{"formula": "antipolar o-HfO2 (Pbca) with 12.5% Gd cation substitution compensated by 3.12% vacancies on the O sublattice", "case": "polar-phase (111) in-plane lattice, ε_∥ = -2%, this phase in its lowest-energy epitaxial orientation, single quasirandom Hf28Gd4O62 supercell", "xc": "r2SCAN+rVV10", "effective CN of Gd": 6.9, "d_mean(Gd), bond length [Å]": 2.309, "effective CN of Hf": 6.6, "d_mean(Hf), bond length [Å]": 2.116, "effective CN of O": 3.4, "d_mean(O), bond length [Å]": 2.129}